Calculated properties

At the r²SCAN level, an As dangling bond backed by one As atom, one Ga atom and one In atom near the Al2O3 interface with the As-terminated (001) face of In0.5Ga0.5As (1.3 Å into the In0.5Ga0.5As from interface 1, the upper As-terminated (001) face of In0.5Ga0.5As against Al2O3, total charge 0, reaction: As-H + H′2 → As-H′ + HH′) (remark: one path at one site in one model; only H's modes are counted; not checked against measurements) shows a zero-point energy contribution to the forward reaction barrier for hydrogen (¹H) of -0.103 eV, a ZPE correction to the forward barrier (D) of -0.073 eV, a zero-point correction to the reverse barrier with hydrogen of -0.063 eV, a ΔZPE of the reverse barrier with deuterium of -0.044 eV, a reaction ZPE change, products minus reactants, with ¹H of -0.040 eV and a zero-point energy correction to the reaction energy, with deuterium of -0.028 eV. At the r²SCAN level, a Si dangling bond backed by three C near the nitrided SiO2/4H-SiC interface on the polar faces (0.7 Å into the 4H-SiC from interface 1, the Si face, (0001), of 4H-SiC against nitrided SiO2, total charge 0, reaction: Si-H → bare Si + H on a nearby anion) (remark: one path at one site in one model; only H's modes are counted; the same calculation in HSE06 missed its lab check) shows a zero-point energy contribution to the forward reaction barrier for hydrogen (¹H) of 0.042 eV, a ZPE correction to the forward barrier (D) of 0.030 eV, a zero-point correction to the reverse barrier with hydrogen of -0.016 eV, a ΔZPE of the reverse barrier with deuterium of -0.011 eV, a reaction ZPE change, products minus reactants, with ¹H of 0.058 eV and a zero-point energy correction to the reaction energy, with deuterium of 0.041 eV. At the r²SCAN level, a Si dangling bond (backed by three Si, a model of the Pb1 centre) near the interface of SiO2/Si(001) (model 2) (1.1 Å into the Si from interface 2, total charge 0, reaction: Si-H → H in one of that atom's back bonds) (remark: one path at one site in one model; the bonds that change differ from those named; an end point may not be fully relaxed; more than one step, with one saddle converged; the path dips below its end; only H's modes are counted; the same calculation in HSE06 missed its lab check) shows a zero-point energy contribution to the forward reaction barrier for hydrogen (¹H) of -0.059 eV, a ZPE correction to the forward barrier (D) of -0.042 eV, a zero-point correction to the reverse barrier with hydrogen of -0.047 eV, a ΔZPE of the reverse barrier with deuterium of -0.033 eV, a reaction ZPE change, products minus reactants, with ¹H of -0.013 eV and a zero-point energy correction to the reaction energy, with deuterium of -0.009 eV. At the r²SCAN level, an O vacancy near the interface of amorphous Al2O3 on amorphous InGa3Zn2O8 (2.0 Å into the amorphous Al2O3 from interface 1, total charge +2, reaction: H in the O vacancy + H on a nearby anion → the vacancy + H2) (remark: one path at one site in one model; only H's modes are counted; not checked against measurements) shows a zero-point energy contribution to the forward reaction barrier for hydrogen (¹H) of -0.130 eV, a ZPE correction to the forward barrier (D) of -0.092 eV, a zero-point correction to the reverse barrier with hydrogen of -0.038 eV, a ΔZPE of the reverse barrier with deuterium of -0.027 eV, a reaction ZPE change, products minus reactants, with ¹H of -0.092 eV and a zero-point energy correction to the reaction energy, with deuterium of -0.065 eV. According to r²SCAN, a Ge dangling bond backed by two Si and one Ge near the interface of SiO2 on relaxed Si0.75Ge0.25(001) (0.9 Å into the Si0.75Ge0.25 from interface 1, total charge 0, reaction: Ge• + H2 → Ge-H + H) (remark: one path at one site in one model; the released atom ends up bonded, not free; an end point may not be fully relaxed; only H's modes are counted; the same calculation in HSE06 missed its lab check) has a zero-point energy contribution to the forward reaction barrier for hydrogen (¹H) of -0.095 eV, a ZPE correction to the forward barrier (D) of -0.067 eV, a zero-point correction to the reverse barrier with hydrogen of -0.109 eV, a ΔZPE of the reverse barrier with deuterium of -0.077 eV, a reaction ZPE change, products minus reactants, with ¹H of 0.014 eV and a zero-point energy correction to the reaction energy, with deuterium of 0.010 eV. According to r²SCAN, near-interfacial V_O in model 2 of an amorphous SiO2/InGaZnO4 bilayer, both layers amorphous (1.8 Å into the amorphous SiO2 from interface 2, total charge +2, reaction: H in the O vacancy + H on a nearby anion → the vacancy + H2) (remark: one path at one site in one model; only H's modes are counted, with one too many at the saddle; not checked against measurements) has a zero-point energy contribution to the forward reaction barrier for hydrogen (¹H) of -0.134 eV, a ZPE correction to the forward barrier (D) of -0.095 eV, a zero-point correction to the reverse barrier with hydrogen of 0.070 eV, a ΔZPE of the reverse barrier with deuterium of 0.049 eV, a reaction ZPE change, products minus reactants, with ¹H of -0.204 eV and a zero-point energy correction to the reaction energy, with deuterium of -0.144 eV. At the r²SCAN level, ordinary Si–Si bond in the vicinity of the Si(001)/Si4O5N2 interface (0.1 Å into the amorphous Si4O5N2 from interface 2, total charge +1, reaction: Si-H-Si → Si-Si + H on a nearby anion) (remark: one path at one site in one model; an end point may not be fully relaxed; more than one step, with one saddle converged; the path dips below its start; the products have a lower arrangement; only H's modes are counted; not checked against measurements) shows a zero-point energy contribution to the forward reaction barrier for hydrogen (¹H) of -0.142 eV, a ZPE correction to the forward barrier (D) of -0.100 eV, a zero-point correction to the reverse barrier with hydrogen of -0.185 eV, a ΔZPE of the reverse barrier with deuterium of -0.131 eV, a reaction ZPE change, products minus reactants, with ¹H of 0.043 eV and a zero-point energy correction to the reaction energy, with deuterium of 0.030 eV.